Task: estimate the DFT-r2SCAN result for a (11-20)-oriented wurtzite cadmium oxide surface (14.5 Å film).
Answer: surface energy per unit area 1.0 J m-2
Experiment gives CdO (Fm-3m) a mean surface energy of 0.5 J/m² (rough surface enthalpy from heat of dissolution of powder, heat of solution calorimetry).

Q: What does DSH give for Ge on the W site (GeW) in 2H-tungsten diselenide (1 in 18) (remark: doubtful)?
A: The computed max. energy gap near E_F is 0.642 eV and the computed energy gap between occupied and unoccupied states is 0.642 eV.
In the lab, undoped WSe2 (P63/mmc) shows a band gap of 1.2 eV (indirect).

Q: What does r2SCAN+SOC give for Al on the Ge site (AlGe) (site 1 of 3) in monoclinic Nb3Ti3Ge4 (space group C2) (1 in 12)?
A: The D(E) averaged from about 0.4 eV below to about 0.4 eV above E_F is 0.431 states/eV per atom.

Q: What does HSEsol+SOC give for a (110)-oriented tetragonal Al3Rh2Nb surface (space group P4/mmm) (8.3 Å film)?
A: The D(E) averaged from about 0.2 eV below to about 0.2 eV above E_F is 0.474 states/eV per atom.

Task: estimate the DFT-HSE06 result for a (10-10)-oriented trigonal AlFeCu2O4 surface (space group P-3m1) (12.2 Å film) (remark: doubtful: this k-mesh is coarse for a metal).
Answer: IP 5.6 eV

Q: What does DFT-r2SCAN give for a neutral native Cu interstitial (Cu_i) in monoclinic CuAu8Ge2 (space group C2/m) (33-atom cell, from the pure elements) (remark: doubtful: the cells may differ in a second way, such as a distortion that only some of them made, so their differences needn't come from the stated change)?
A: The energy of formation is 0.4 eV.

Q: What does SOGGA give for the (10-11) surface of V6Fe7 (space group R-3m) (11.8 Å film) (remark: doubtful)?
A: The D(E) averaged from about 0.2 eV below to about 0.2 eV above E_F is 1.433 states/eV per atom, the spin polarization ratio near the Fermi energy is -11.01 % and the max. atomic spin moment m_s is 2.761 μ_B.

Task: estimate the DFT-HSE06 result for a (10-10)-oriented hexagonal Al3FeTi2 surface (space group P6_3/mmc) (8.7 Å film).
Answer: D(E) averaged from about 0.2 eV below to about 0.2 eV above E_F 0.372 states/eV per atom, spin polarization ratio near the Fermi energy -18.75 % and max. atomic spin moment m_s 2.649 μ_B